Calculated properties

Task: estimate the PET-OMat-S (machine-learned potential) result for Ta2Si (space group I4/mcm) (+3% biaxial strain in the (100) plane, other dimensions held).
Answer: strain energy 40.76 meV atom⁻¹ and direction-averaged in-plane stress σ_ip (positive for tension) 12.58 GPa

Q: What does PET-OMat-S (machine-learned potential) give for Co5CuPt2 (space group No. 156) (biaxially strained by +1% in the (0001) plane)?
A: The strain energy is 3.073 meV atom⁻¹ and the direction-averaged in-plane stress σ_ip (positive for tension) is 3.857 GPa.

Q: What does PET-OMat-S (machine-learned potential) give for C5Hf4Zr (space group No. 139) (biaxially strained by +1.5% in the (001) plane)?
A: The strain energy is 9.106 meV atom⁻¹ and the direction-averaged in-plane stress σ_ip (positive for tension) is 7.464 GPa.

Q: What does SevenNet-l3i5 (machine-learned potential) give for C4HfZr3 (space group No. 12) (biaxially strained by +3% in the (010) plane)?
A: The strain energy is 32.57 meV atom⁻¹ and the direction-averaged in-plane stress σ_ip (positive for tension) is 12.78 GPa.

Task: estimate the PET-OMat-S (machine-learned potential) result for Mo2Re (space group No. 69) (biaxially strained by -1% in the (001) plane).
Answer: strain energy 4.237 meV atom⁻¹ and direction-averaged in-plane stress σ_ip (positive for tension) -4.485 GPa

Q: What does SevenNet-0 (machine-learned potential) give for chalcopyrite copper indium diselenide (space group No. 122) (biaxially strained by +1.5% in the (001) plane)?
A: The strain energy is 1.494 meV atom⁻¹ and the direction-averaged in-plane stress σ_ip (positive for tension) is 0.614 GPa.

Task: estimate the PET-OMat-S+D3(BJ) (machine-learned potential) result for FeSTe (space group No. 31) (under +4.5% shear between [001] and [100]).
Answer: strain energy 6.965 meV atom⁻¹ and shear stress 3.139 GPa

Q: What does GFN1-xTB (tight binding) give for AlGaInP3 (space group No. 156) (biaxially strained by +2% in the (0001) plane)?
A: The strain energy is 7.432 meV atom⁻¹ and the direction-averaged in-plane stress σ_ip (positive for tension) is 2.549 GPa.

Task: estimate the r²SCAN result for Y2GeSiO7 (space group Cm) (+1.5% uniaxial strain along [001]).
Answer: strain energy 1.016 meV atom⁻¹ and uniaxial tensile stress (negative in compression) 1.783 GPa

Q: What does PBEsol give for gallium-I (biaxially strained by -0.5% in the (100) plane) (remark: doubtful: the k-mesh, or the interpolation on it, may be too coarse)?
A: The strain energy is 0.275 meV atom⁻¹ and the direction-averaged in-plane stress σ_ip (positive for tension) is -0.542 GPa.

Q: What does PBE+D3(BJ) give for Sn3GeSe8 (space group P2/m) (+2% uniaxial strain along [100], other dimensions held)?
A: The strain energy is 3.085 meV atom⁻¹ and the uniaxial tensile stress (negative in compression) is 2.024 GPa.

Q: What does MACE-MPA-0 (machine-learned potential) give for O4TiV (space group No. 109) (under biaxial strain of +2.25% in the (001) plane, other dimensions fixed)?
A: The strain energy is 9.036 meV atom⁻¹ and the direction-averaged in-plane stress σ_ip (positive for tension) is 5.919 GPa.

Task: estimate the PBEsol result for trigonal magnesium antimonide (biaxially strained by +1% in the (11-20) plane).
Answer: strain energy 1.241 meV atom⁻¹ and direction-averaged in-plane stress σ_ip (positive for tension) 0.766 GPa

Q: What does revPBE give for a free-standing 2D crystal of molybdenum diselenide (MoSe2) (in-plane strain: -0.5%, biaxial)?
A: The strain energy is 0.626 meV atom⁻¹ and the mean normal membrane stress (tension positive) is -0.626 N/m.

Q: What does MACE-MPA-0 (machine-learned potential) give for Ti2Ta2Ru5Al (space group Amm2) (-2% uniaxial strain along [001])?
A: The strain energy is 4.789 meV atom⁻¹ and the uniaxial tensile stress (negative in compression) is -5.128 GPa.

Task: estimate the PBEsol result for NbO8TaY2 (space group No. 5) (under biaxial strain of -2.25% in the (100) plane, other dimensions fixed).
Answer: strain energy 16.37 meV atom⁻¹ and direction-averaged in-plane stress σ_ip (positive for tension) -9.682 GPa

Task: estimate the PET-OMAD-S (machine-learned potential) result for GeSi7Sn2 (space group No. 160) (biaxially strained by -3% in the (0001) plane).
Answer: strain energy 19.53 meV atom⁻¹ and direction-averaged in-plane stress σ_ip (positive for tension) -4.711 GPa

Q: What does PET-OMat-S (machine-learned potential) give for AgAu2Sn (space group No. 25) (uniaxial strain ε = +2.4% along [010])?
A: The strain energy is 1.732 meV atom⁻¹ and the uniaxial tensile stress (negative in compression) is 0.719 GPa.

Task: estimate the SevenNet-l3i5 (machine-learned potential) result for Cu2InO4Sc (space group No. 12) (biaxially strained by -1.5% in the (010) plane).
Answer: strain energy 5.192 meV atom⁻¹ and direction-averaged in-plane stress σ_ip (positive for tension) -4.098 GPa

Task: estimate the EAM (force field) result for CoFe2Ni (space group No. 99) (uniaxial strain ε = +1.5% along [100]).
Answer: strain energy 0.858 meV atom⁻¹ and uniaxial tensile stress (negative in compression) 1.484 GPa

Q: What does PBEsol give for lithium orthoantimonate (Li3SbO4) (space group No. 139) (biaxially strained by +2.4% in the (001) plane)?
A: The strain energy is 9.434 meV atom⁻¹ and the direction-averaged in-plane stress σ_ip (positive for tension) is 6.888 GPa.

Q: What does r2SCAN+D3(BJ) give for Se3TeZr2 (space group No. 8) (biaxially strained by -0.5% in the (100) plane)?
A: The strain energy is 0.585 meV atom⁻¹ and the direction-averaged in-plane stress σ_ip (positive for tension) is -0.615 GPa.

Q: What does PET-MAD-S 1.6 (machine-learned potential) give for P2SrZn2 (space group No. 164) (under +4.5% shear between [11-20] and [0001])?
A: The strain energy is 5.239 meV atom⁻¹ and the shear stress is 1.806 GPa.

Task: estimate the PBE result for rhombohedral potassium hexafluoroarsenate (space group No. 148) (uniaxial strain ε = -3% along [11-20]).
Answer: strain energy 0.661 meV atom⁻¹ and uniaxial tensile stress (negative in compression) -0.360 GPa

Task: estimate the PET-OMat-S (machine-learned potential) result for NaSSeTi (space group No. 25) (under biaxial strain of +3% in the (001) plane, other dimensions fixed).
Answer: strain energy 10.75 meV atom⁻¹ and direction-averaged in-plane stress σ_ip (positive for tension) 2.008 GPa

Q: What does PET-MAD-S 1.6 (machine-learned potential) give for Cs2SnI6 (space group Fm-3m) (+1.5% biaxial strain in the (001) plane, other dimensions held)?
A: The strain energy is 1.280 meV atom⁻¹ and the direction-averaged in-plane stress σ_ip (positive for tension) is 0.308 GPa.

Task: estimate the PET-OMat-S (machine-learned potential) result for Co2FeSi6 (space group No. 164) (uniaxial strain ε = -1% along [0001]).
Answer: strain energy 0.842 meV atom⁻¹ and uniaxial tensile stress (negative in compression) -2.217 GPa

Task: estimate the PET-OMAD-S (machine-learned potential) result for Ge4Li9 (space group No. 194) (under +2.25% shear between [1-100] and [11-20]).
Answer: strain energy 0.484 meV atom⁻¹ and shear stress 0.453 GPa

Task: estimate the PBE+D3(BJ) result for trigonal Se (space group P3221) (-0.8% uniaxial strain along [11-20]).
Answer: strain energy 0.131 meV atom⁻¹ and uniaxial tensile stress (negative in compression) -0.186 GPa

Task: estimate the rigid-ion Morse (force field) result for GeO6Si2 (space group No. 5) (biaxially strained by +0.8% in the (100) plane).
Answer: strain energy 0.343 meV atom⁻¹ and direction-averaged in-plane stress σ_ip (positive for tension) 0.502 GPa

Q: What does EAM (force field) give for CoNiPd (space group No. 156) (biaxially strained by +1.5% in the (11-20) plane)?
A: The strain energy is 4.565 meV atom⁻¹ and the direction-averaged in-plane stress σ_ip (positive for tension) is 3.840 GPa.

Task: estimate the MACE-MPA-0 (machine-learned potential) result for Cu2NiO4 (space group Imma) (-0.5% biaxial strain in the (001) plane) (remark: doubtful: it relaxed to a cell whose proportions differ from the given one's by over 8%).
Answer: strain energy 0.207 meV atom⁻¹ and direction-averaged in-plane stress σ_ip (positive for tension) -0.618 GPa